* WOs₃P₆Sb₂ (space group Cm, #8): DFT-PBEsol density of states within about 0.4 eV of the Fermi level 0.345 states/eV per atom
* Fe2Pd7 (space group Fmmm), spins alternating (010) planes: DFT (r2SCAN) density of states within about 0.4 eV of the Fermi level 0.773 states/eV per atom, largest spin moment on one atom 3.432 μB
* MnRhCoAl (space group P4̄3m, #215): hybrid DFT (HSE06) density of states within about 0.4 eV of the Fermi level 0.332 states/eV per atom, spin polarisation near the Fermi level -24.53 %, largest spin moment on one atom 3.906 μB
* MgCo2AsP (space group Cm): HISS density of states within about 0.4 eV of the Fermi level 0.286 states/eV per atom
* SrCu₄Sn₂ (space group I4/mcm, #140), +2.4% equibiaxial strain in (001), other strain components zero: DFT (r2SCAN) density of states within about 0.4 eV of the Fermi level 0.296 states/eV per atom, mean in-plane stress, positive in tension 3.919 GPa
* Lu₂Co₃NiSi₄ (space group Ibam, #72), ordered Ibam structure with 50% unlike-atom pairs: r2SCAN+rVV10 density of states within about 0.4 eV of the Fermi level 0.576 states/eV per atom
* TaW3Se5Te3 (space group P3m1): r2SCAN+rVV10 density of states within about 0.4 eV of the Fermi level 0.453 states/eV per atom
* Sc₃TeS₂ (space group P3̄m1, #164), at 2 gigapascals: rev-vdW-DF2 density of states within about 0.4 eV of the Fermi level 0.594 states/eV per atom